Within DFT (r2SCAN), monoclinic Ga4Au2Zr3 (C2/m, #12) is found to have an elastic stiffness C44 of 71.9 GPa, an elastic stiffness C55 of 37.3 GPa, an elastic stiffness C66 of 75.8 GPa, an elastic stiffness C15 of -20.0 GPa, an elastic stiffness C25 of 10.9 GPa and an elastic stiffness C35 of -40.7 GPa. Within r2SCAN+rVV10, triclinic C11H9F3N4O2 (P-1, #2) is found to have a Bader volume averaged over C sites of 9.1 Å^3, a Bader volume averaged over H sites of 5.4 Å^3, a Bader volume averaged over O sites of 14.7 Å^3, a Bader volume averaged over N sites of 11.5 Å^3 and a Bader volume averaged over F sites of 15.8 Å^3. RbNa2GaO3 (Cmcm) was studied in DFT (r2SCAN), where its electron effective mass along the c axis equals 0.35 m0, its effective electron mass in the a direction equals 0.37 m0 and its electron effective mass along [010] equals 0.40 m0. tetragonal InPt2SrSi (P4/nmm, #129) was studied in DFT (r2SCAN), where its cell volume per atom equals 20.5 Å³ per atom. Within DFT (r2SCAN), tetragonal ZnRh4Zr5 (P4/mmm, #123) is found to have a perceptual lightness L* of 77, a color coordinate a* of 3, a CIELAB yellow-blue coordinate b* of 14 and a chroma C* of 15. Within r2SCAN+U, MnPaNpO6 (P21/c) is found to have a Mn–O nearest-neighbor distance of 2.01 Å, a Np–O nearest-neighbor distance of 2.03 Å and a Pa–O nearest-neighbor distance of 2.08 Å. Within r2SCAN+U, monoclinic SnMnAc2O6 (C2/m, #12) is found to have an average manganese spin moment with its induced spin polarisation included of 5 Bohr magnetons. Within r2SCAN+rVV10, triclinic C10H12ClF6N4OPPtS (P-1, #2) is found to have a mean atoms-in-molecules (AIM) charge on Pt of 0.65 e, a mean atoms-in-molecules (AIM) charge on C of 0.42 e, a mean atoms-in-molecules (AIM) charge on P of 4.00 e, a mean atoms-in-molecules (AIM) charge on O of -1.33 e, a mean atoms-in-molecules (AIM) charge on N of -1.26 e and a mean atoms-in-molecules (AIM) charge on H of 0.14 e. orthorhombic Ga2AuSc (Cmcm, #63) was studied in DFT (r2SCAN), where its formation energy from the elements equals -0.62 eV/atom. Within DFT (r2SCAN), tetragonal In5Ir (I4/mcm, #140) is found to have a bare plasma frequency ωpl of 3.37 eV, a vF,rms of 4.87 ×10⁵ m/s, a λ × ρ0 of 23.2 ×10⁻¹⁶ Ω m², a min. plasma freq. of 3.13 eV, a maximum plasma frequency of 3.81 eV and a ρλ product along the best axis of 18.4 ×10⁻¹⁶ Ω m². Within DFT (r2SCAN), hexagonal AlTi4C2P (P-6m2, #187) is found to have a C_abs/V of a small sphere in water (400–700 nm) of 13 μm²/μm³ and a C_abs/V of a small sphere in water (700–1350 nm) of 5.9 μm²/μm³. Within DFT (r2SCAN), CaYRu4 (F-43m) is found to have a perceptual lightness L* of 88, a color coordinate a* of -2, a CIELAB yellow-blue coordinate b* of 5 and a chroma C* of 5. Within r2SCAN+rVV10, OsBr3Cl (Cc) is found to have a Cl-site Vzz of 17.1 ×10²¹ V/m², an asymmetry parameter η of the Cl EFG tensor of 0.21, an absolute value of eQV_zz/h at the chlorine nucleus of 33.8 MHz and a highest-frequency Cl NQR line of 17.0 MHz. Within DFT (r2SCAN), monoclinic ordered NiGe0.5Si0.5 (P21/m, #11) is found to have a mean atoms-in-molecules (AIM) charge on Ni of -0.34 e, a mean atoms-in-molecules (AIM) charge on Ge of 0.17 e and a mean atoms-in-molecules (AIM) charge on Si of 0.51 e. Within DFT (r2SCAN), orthorhombic Hf3C2 (Fddd, #70) is found to have a C_abs/V of a small sphere in water (400–700 nm) of 17 μm²/μm³ and a C_abs/V of a small sphere in water (700–1350 nm) of 6.7 μm²/μm³. monoclinic Y6CSe2S3 (C2/m, #12) was studied in DFT (r2SCAN), where its Bader volume averaged over Y sites equals 15.4 Å^3, its Bader volume averaged over C sites equals 22.0 Å^3, its Bader volume averaged over Se sites equals 30.2 Å^3 and its Bader volume averaged over S sites equals 27.9 Å^3. monoclinic NiLa2Ge2 (C2/m, #12) was studied in DFT (r2SCAN), where its total magnetic moment per atom equals 0.09 Bohr magnetons per atom. monoclinic LiK2BP2O8 (P21/c, #14) was studied in DFT (r2SCAN), where its elastic stiffness C46 equals -9.5 GPa. monoclinic strontium gallate (SrGa2O4) (P21/c, #14) was studied in DFT (r2SCAN), where its elastic stiffness C44 equals 44.1 GPa, its elastic stiffness C55 equals 34.2 GPa, its elastic stiffness C66 equals 32.3 GPa, its elastic stiffness C15 equals -3.3 GPa, its elastic stiffness C25 equals -4.0 GPa and its elastic stiffness C35 equals -7.0 GPa. Within DFT (r2SCAN), MoRu2 (P63/mmc) is found to have a formation energy from the elements of 0.24 eV/atom. Within hybrid DFT (HSE06), tetragonal NiBaSi (P4/nmm, #129) is found to have a calculated bandgap energy of 0.00 eV. Within DFT (r2SCAN), rhombohedral IrSr6Ba8 (R-3, #148) is found to have a B0 of 10 GPa. Within hybrid DFT (HSE06), KBiNiBr6 (P312) is found to have a calculated direct band gap of 3.49 eV and a calculated Eg^SOC of 3.29 eV. C20H40CuN6O6 (P-1) was studied in hybrid DFT (HSE06), where its calculated direct band gap equals 4.31 eV. Within DFT (r2SCAN), cubic InRuNb6 (Pm-3, #200) is found to have a Nb-site Vzz of 9.58 ×10²¹ V/m², an asymmetry parameter η of the Nb EFG tensor of 0.93, an absolute value of eQV_zz/h at the niobium nucleus of 74.1 MHz, a highest-frequency Nb NQR line of 11.4 MHz, a Ru-site Vzz of 0.00 ×10²¹ V/m² and an In-site Vzz of 0.00 ×10²¹ V/m². Within DFT (r2SCAN), orthorhombic Ni2Sr3Si3 (Cmcm, #63) is found to have a cell volume per atom of 22.1 Å³ per atom. Within DFT (r2SCAN), triclinic MnGeO (P1, #1) is found to have a N(EF) of 0.27 per eV per atom. monoclinic WCrBaO6 (C2, #5) was studied in r2SCAN+U, where its Cr–O nearest-neighbor distance equals 1.87 Å, its W–O nearest-neighbor distance equals 1.88 Å and its Ba–O nearest-neighbor distance equals 2.71 Å. Within DFT (r2SCAN), tetragonal Nb2Si (I4/mcm, #140) is found to have a PDOS(EF) of niobium 4d orbitals per eV per atom of Nb of 0.78 and a PDOS(EF) of silicon 3p orbitals per eV per atom of Si of 0.056. monoclinic Y6S5 (C2/m, #12) was studied in DFT (r2SCAN), where its B0 equals 89 GPa. Within r2SCAN+rVV10, orthorhombic NpZnCsS3 (Cmcm, #63) is found to have a hole effective density of states (Nv) at 300 K of 1.4e+20 cm^-3, an energy offset ΔE to the next same-spin valence band of 0.00 eV and a magnitude of the VBM offset between spin channels of 2.31 eV. orthorhombic Zr2KSe6 (Immm, #71) was studied in r2SCAN+rVV10, where its bare plasma frequency ωpl equals 4.42 eV, its vF,rms equals 15.8 ×10⁵ m/s, its λ × ρ0 equals 40.3 ×10⁻¹⁶ Ω m², its min. plasma freq. equals 0.13 eV, its maximum plasma frequency equals 7.65 eV and its ρλ product along the best axis equals 13.5 ×10⁻¹⁶ Ω m².